Simulation summary

## ilmenite-type NiMnO₃
r²SCAN+U results
magnetic moment: 0.2 μB/atom
measured: saturation moment per atom 0.152 μB (0 K)